{"compound": "cubic SrTiO3", "space_group": "Pm-3m", "system": "Ni substituting for Ti, 1 in 8", "method": "PBEsol", "lattice constant a [Å]": 3.876, "mean distance from the doped site to its 6 nearest neighbours [Å]": 1.896, "change in volume per atom [%]": -1.535}
{"compound": "Sb2Te3", "space_group": "Immm", "system": "(100) surface, 6.5 Å film", "method": "PBE", "remark": "doubtful", "density of states within about 0.2 eV of the Fermi level [states/eV per atom]": 0.425}
{"compound": "Se1 Te1 Zr1", "space_group": "P3m1", "system": "two-dimensional (2D) nanosheet, layer count 1", "method": "optB86b-vdW", "theoretical band gap [eV]": 0.00}
{"compound": "Al6 Co1 Cu2 Ni1", "space_group": "P3m1", "system": "lithium substitutional on copper (next to 8 Al and 3 Co), 1-in-6 replacement", "method": "r2SCAN+SOC", "remark": "doubtful: it includes the strain energy of another functional's geometry", "substitution energy [eV]": 0.77}
{"compound": "Ge3 Si7", "space_group": "Cm", "system": "aluminum substitutional on germanium (site 1 of 3), 1-in-9 replacement", "method": "PBE", "lattice constant a [Å]": 13.07, "lattice constant b [Å]": 3.918, "lattice constant c [Å]": 9.633, "mean distance from the doped site to its 4 nearest neighbours [Å]": 2.451, "change in volume per atom [%]": 0.418}
{"compound": "Co3 Ge1 Hf1 Si3 Ti1", "space_group": "Pm", "method": "PBE", "mean distance from Ti to its 12 nearest neighbours [Å]": 2.784, "mean distance from Hf to its 12 nearest neighbours [Å]": 2.819}
{"compound": "Al2 La1 Lu1 O6", "space_group": "Imm2", "method": "PBEsol", "density [g/cm³]": 7.399, "mean distance to the nearest neighbour [Å]": 1.973, "lattice constant a [Å]": 5.282, "lattice constant b [Å]": 7.455, "lattice constant c [Å]": 5.287, "mean distance from La to its 12 nearest neighbours [Å]": 2.659}
{"compound": "FeB-type TiSi", "space_group": "Pnma", "system": "neutral vacant silicon site, 32-atom simulation cell, Ti-rich chemical potentials", "method": "PET-OMat-S (machine-learned potential)", "defect formation energy [eV]": 0.86}
{"compound": "Al1 N2 Sc1", "space_group": "R-3m", "system": "(10-10) surface, thickness t = 4.3 Å", "method": "PBE", "ionization potential [eV]": 3.16}
{"compound": "GeSiO4", "space_group": "Cmmm", "system": "(010) surface, 6.1 Å film", "method": "PBE0@PBE", "theoretical smallest direct gap [eV]": 5.147}
{"compound": "C3 Ta2 V1", "space_group": "Immm", "method": "PET-MAD-S 1.6 (machine-learned potential)", "volume [Å³ per atom]": 10.4}
{"compound": "Al2 Ti1", "space_group": "I4₁/amd", "system": "(001) surface, thickness t = 6.0 Å", "method": "LDA", "theoretical band gap [eV]": 0.00}